Calculated properties

* ScInSn (space group No. 63): Eliashberg theory (on r²SCAN's linear response, with PBEsol's spin-orbit correction) λ⟨ω²⟩ (r2SCAN, with any SOC correction) 95 meV², Allen-Dynes logarithmic average frequency ωln (r2SCAN, any SOC correction included) 11.5 meV
* Y8C3O (space group No. 166): r2SCAN λ⟨ω²⟩ (r2SCAN, with any SOC correction) 235 meV², Allen-Dynes logarithmic average frequency ωln (r2SCAN, any SOC correction included) 21.3 meV
* ZrSnSi (space group No. 15): Eliashberg theory (on r²SCAN's linear response, with PBEsol's spin-orbit correction) λ⟨ω²⟩ (r2SCAN, with any SOC correction) 165 meV², Allen-Dynes logarithmic average frequency ωln (r2SCAN, any SOC correction included) 15.8 meV
* hexagonal TiB2: r2SCAN λ⟨ω²⟩ (r2SCAN, with any SOC correction) 490 meV², Allen–Dynes logarithmic average frequency 51.7 meV